Simulation summary

bare TiN(100) versus amorphous SiO2 with 4.1 OH per nm², initial uptake of bis(N,N'-diisopropylacetamidinato)cobalt with no inhibitor, precursor at 10 Pa by transition-state theory on r2SCAN+rVV10 (no better than guessing on published processes) (remark: this method missed its lab check on sticking probabilities; first steps on ideal surfaces, not a film's selectivity; one patch of a glass that a learned potential made; the slab has a lower form; this approach missed its lab check on selectivity; uptake on SiO2 is rough; uptake on TiN(100) may be too high) → log10 of the uptake rate on TiN(100) over that on SiO2 (150 °C) 2.3, log10 of the uptake rate on TiN(100) over that on SiO2 (250 °C) 3.1, log10 of the uptake rate on TiN(100) over that on SiO2 (350 °C) 4.4